First-principles data

Within r2SCAN, the point defect N_Ga in alpha-GaN (charge +2) (remark: such values missed their lab check) is found to have an initial-state N 1s binding-energy shift from the perfect crystal (one atom 0.0 Å from the defect's centre) of 7.61 eV, an initial-state N 1s binding-energy shift from the perfect crystal (one atom 1.3 Å from the defect's centre) of 2.86 eV, an initial-state N 1s binding-energy shift from the perfect crystal (mean over 2 atoms 1.4 Å from the defect's centre) of 2.77 eV, an initial-state N 1s binding-energy shift from the perfect crystal (one atom 2.7 Å from the defect's centre) of -0.78 eV, an initial-state N 1s binding-energy shift from the perfect crystal (one atom 3.2 Å from the defect's centre) of 0.80 eV and an initial-state N 1s binding-energy shift from the perfect crystal (mean over 2 atoms 3.3 Å from the defect's centre) of 0.88 eV. Within r2SCAN, the point defect Ru_Al in wurtzite AlN (space group P63mc) (charge +1) (remark: such values missed their lab check) is found to have an initial-state N 1s binding-energy shift from the perfect crystal (mean over 3 atoms 1.9 Å from the defect's centre) of 1.54 eV, an initial-state N 1s binding-energy shift from the perfect crystal (one atom 2.1 Å from the defect's centre) of 1.29 eV and an initial-state N 1s binding-energy shift from the perfect crystal (one atom 2.8 Å from the defect's centre) of 0.92 eV. A nearest-neighbor C_Si–O_N pair in β-Si3N4 (space group P63/m) (charge -1, on the N site with 3 Si at 1.73 to 1.74 Å) was studied in r2SCAN (remark: such values missed their lab check), where its initial-state N 1s binding-energy shift from the perfect crystal (one atom 4.0 Å from the defect's centre, the 3rd highest in value of 3 sorts there) equals -0.96 eV, its initial-state N 1s binding-energy shift from the perfect crystal (one atom 4.0 Å from the defect's centre, the 2nd highest in value of 3 sorts there) equals -0.84 eV, its initial-state N 1s binding-energy shift from the perfect crystal (one atom 4.0 Å from the defect's centre, the highest in value of 3 sorts there) equals -0.45 eV and its initial-state N 1s binding-energy shift from the perfect crystal (one atom 4.8 Å from the defect's centre) equals -0.91 eV. Within r2SCAN, a nearest-neighbor Al_Si–H_i pair in sinoite (Si2N2O) (charge 0) (remark: such values missed their lab check) is found to have an initial-state N 1s binding-energy shift from the perfect crystal (one atom 1.1 Å from the defect's centre) of 1.54 eV, an initial-state O 1s binding-energy shift from the perfect crystal (one atom 1.9 Å from the defect's centre) of -0.93 eV, an initial-state N 1s binding-energy shift from the perfect crystal (one atom 2.3 Å from the defect's centre) of -0.85 eV, an initial-state Si 2p binding-energy shift from the perfect crystal (one atom 2.4 Å from the defect's centre) of 0.47 eV, an initial-state Si 2p binding-energy shift from the perfect crystal (one atom 2.5 Å from the defect's centre) of 0.46 eV and an initial-state N 1s binding-energy shift from the perfect crystal (one atom 2.7 Å from the defect's centre) of -0.71 eV.